Simulation summary

Compound & Case & Method & Remark & Isotropic ⁷⁵As hyperfine coupling a [MHz] & Axial ⁷⁵As hyperfine coupling b (A∥ = a + 2b) [MHz] \\
\hline
GaAs & complex formed by tellurium replacing arsenic and a gallium vacancy, charge -1, spin 1/2, about Cs symmetry, nucleus: As with 3 Ga at 2.45 Å, with the most spin & PBEsol on HSE06 geometries & sensitive to the k-mesh; the isotropic part lacks core polarization; in a test radical the isotropic part was over 25% off the all-electron value & 245 & 98.9 \\